formula & system & method & remark & result \\
\hline
clean β-Si$_{3}$N$_{4}$(0001) surface & F atom (bonded to C; one of 2 alike) of intact adsorbed CHF3, adsorbed at an areal density of 0.67/nm² & r2SCAN ΔSCF on r2SCAN+rVV10 geometries & its lab check passed, but had no case like this; the surface is metastable, as it has a lower form; at best metastable, as a reacted form is lower; less sure, as electrons probably drifted into a level that the hole pulls down & BE(F 1s) relative to E$_{vac}$ of the surface prior to adsorption (single-line experimental calibration) 695.09 eV \\
clean NiSi(010) surface (indexed in Pnma with b as the shortest axis) & F atom (bonded to Si of the surface) of reacted TaF5 (split into F4Ta (on Si) and F (on Si)), adsorbed at an areal density of 0.89/nm² & r2SCAN ΔSCF on r2SCAN+rVV10 geometries & its lab check passed, but had no case like this; the thin slab distorts; the surface is metastable, as it has a lower form; other products may be lower & F 1s BE (vs. E$_{F}$, one-point calibration to experiment) 685.13 eV \\
clean (-111)-oriented monoclinic HfO$_{2}$ surface & F atom (bonded to C; F-C 1.36 Å; one of 4 alike) of intact adsorbed hexafluorobutadiene, adsorbed at an areal density of 0.76/nm² & HSE06 ΔSCF on r2SCAN+rVV10 geometries & its lab check passed, but had no case like this; at best metastable, as a reacted form is lower & BE(F 1s) relative to E$_{vac}$ of the surface prior to adsorption (single-line experimental calibration) 692.14 eV \\